First-principles data

| crystal | space group | system | functional | remark | result |
|---|---|---|---|---|---|
| the reaction Si(CH3)2(OC(CH3)(CHC(CH3)(O)))* → acac* + Si(CH3)2* on Ru(0001) | - | acac: acetylacetonate | optB88-vdW//rev-vdW-DF2 | the same calculation in rev-vdW-DF2 missed its lab check | activation barrier from the adsorbed reactant 0.47 eV |
| cleavage of NH2* into NH* and H* on Mo(110) with 7.1 NH per nm² preadsorbed | - | periodic surface cell of 1.12 square nanometres | harmonic transition-state theory on optB88-vdW//rev-vdW-DF2 | the same calculation in rev-vdW-DF2 missed its lab check on clean surfaces' barriers; the layer rearranges into a higher form than its reference, and a lower one may exist; the layer has a lower arrangement that the search missed; the barrier may be too high, as the path starts above the reactants' lowest state; the layer rearranges into a lower form than its reference; the search may have missed a lower arrangement of the layer | log10 of the backward rate constant in s⁻¹ (300 °C, per site at unit coverages) 2.9 |
| α-quartz SiO2 | P3221 | oxygen monovacancy neighboring a carbon substitutional on silicon, charge +2, atom: O with 1 C at 1.29 Å and 1 Si at 1.73 Å, 1.3 Å from the defect | r²SCAN ΔSCF | such values missed their lab check | final-state (screening) part of the O 1s shift (relative to the perfect crystal) -0.09 eV |
| amorphous InGaZnO4 of low density (4.75 g/cm³) | - | Ga atom (bonded to 4 O; 2.76 Å from the defect) at an O vacancy holding two H (charge +2; as one H on metal and a hydroxyl; the missing O was bonded to 1 Ga and 2 Zn; nearest metals Ga at 1.8 Å, Zn at 2.5 Å, Zn at 2.8 Å, In at 3.1 Å and Ga at 3.7 Å) | DFT-r2SCAN | not checked against measurements; a learned potential made the glass; without the cell's charged background, about 0.2 eV higher per unit of positive charge; with the core hole its sign may differ | initial-state Ga 1s binding-energy shift (relative to its element's mean in the defect-free film) 0.20 eV; initial-state Ga 1s binding-energy shift (relative to the same atom without the defect) 0.30 eV |